At the HSE06 hybrid DFT level, a F(i) center in rock-salt PbS (remark: a lower state may be missing; this method missed its lab check) shows a maximum stable charge state, q_max of 0.00 e and a lowest stable charge state q of -1 e.